Simulation summary

Ba6AuZn2N (P2_1/c) was studied in DFT-r2SCAN, where its D(E_F) with spin-orbit interaction equals 0.58 per eV per atom.

Within DFT-r2SCAN, MgAu5Zn (P4/mmm) is found to have an unscreened Drude ħω_p of 7.66 eV, a minimum unscreened plasma energy over polarizations of 7.08 eV, a −ε′/ε″ (633 nm) of 2.8, a solar-weighted absorptance of an optically thick sample of 17 %, a daylight transmission at 10 nm thickness of 40 % and an energy width ΔE of the hyperbolic window of 0.00 eV.

Within r2SCAN+rVV10, La4GeTe3 (Cmmm) is found to have a 5d-projected local density of states at the Fermi level per eV per lanthanum atom of 0.62, a 4f-projected local density of states at the Fermi level per eV per lanthanum atom of 0.10, a 4s-projected local density of states at the Fermi level per eV per germanium atom of 0.002, a 4p-projected local density of states at the Fermi level per eV per germanium atom of 0.11, a 5s-projected local density of states at the Fermi level per eV per tellurium atom of 0.002 and a 5p-projected local density of states at the Fermi level per eV per tellurium atom of 0.062.

Pm2TbHoN4 (P2/m) was studied in r2SCAN shifted to the HSE06 gap, where its zero-frequency electronic refractive index equals 3.42, its electronic dielectric constant equals 11.7, its RI at 589 nm equals 2.79, its birefringence Δn at long wavelengths equals 0.031, its birefringence at a wavelength of 589 nm equals 0.015 and its E_onset (direct absorption, α = 1/μm) equals 0.87 eV.